Within RPBE, interstitial B at the coincidence interface of Si-terminated NiSi2(111) with N-terminated TiN(111) (one solute atom per 0.88 nm², matched at 7:12 surface cells, rotated by 10.9°, TiN strained by -2.8% and -2.8%) (remark: not checked against measurements; an idealized interface, with no sites tried inside the TiN) is found to have a segregation energy from an interstitial site in bulk NiSi2 (negative if bound) (most stable site) of -3.19 eV.